compound & space group & case & method & remark & result \\
\hline
Si & - & pair made of substitutional germanium and substitutional selenium (GeSi–SeSi), spin state with total moment 0 μB for defect charge +2 and 1 μB for defect charge +1 & HSE06 & such energies were too low in their lab check & vertical emission energy if radiative (electron capture at charge +2) 0.55 eV; vertical photoionization energy (electron release from charge +1) 0.60 eV; vertical emission energy if radiative (hole capture at charge +1) 0.53 eV; vertical photoionization energy (hole release from charge +2) 0.59 eV \\
MgO & Fm-3m & Os on Mg's site, charge -1, spin 1/2, about D4h symmetry, nucleus: Os with 6 O at 2.19 to 2.43 Å, part of the defect and with the most spin & HSE06 & transition-metal guests' couplings missed their lab check; much of the isotropic part may be the PAW potential's error; the PAW potential made test molecules' isotropic parts too large; the orbital term is left out, and may be large; the isotropic part lacks core polarization; in a test radical the isotropic part was over 25% off the all-electron value & principal ¹⁸⁹Os hyperfine value (smallest in size) 833 MHz; principal ¹⁸⁹Os hyperfine value (middle in size) 833 MHz; principal ¹⁸⁹Os hyperfine value (largest in size) 967 MHz \\
bare GaN(10-10) surface & - & surface Ga atom (bonded to 3 N, and to C of the adsorbate; 0.2 Å above the adsorbate-free surface's top heavy atom) beside reacted SiHMe3 (split into C2H7Si (on N) and CH3 (on Ga)), 1.01 nm⁻² coverage & HSE06 ΔSCF on r2SCAN+rVV10 geometries & its lab check passed, but had no case like this; other products may be lower & core-level Ga 2p3/2 binding-energy shift (relative to the substrate's own line) 0.32 eV \\
free-standing (110)-cut membrane of rutile-structured TiO2 (P42/mnm) comprising 6 cationic layers & - & 2×1 cell, bare, doped with 1 N for O and 1 F for O per 38 Å² cell, dopants in the outermost cation layer & one-shot HSE06 on r2SCAN+rVV10 orbitals and geometries & the same calculation in r2SCAN+rVV10 missed its lab check & segregation energy from the film's middle (negative if favorable) -0.369 eV per N \\